DFT results

Task: estimate the HSE06 hybrid DFT result for the Mg-vacancy pair (Mg$_{In}$–Va$_{O}$) in c-In$_2$O$_3$ (charge +2, spin 1/2, on the In site with 6 O at a mean 2.19 Å, about C1 symmetry, nucleus: In with 6 O at 2.17 to 2.19 Å, 3.68 Å from the atom with the most spin) (remark: the isotropic part lacks core polarization).
Answer: smallest-magnitude principal value of the ¹¹⁵In hyperfine tensor -46.7 MHz, indium-115 hyperfine tensor eigenvalue with the second-largest absolute value -47.0 MHz and A(¹¹⁵In) principal value (largest in magnitude) -49.7 MHz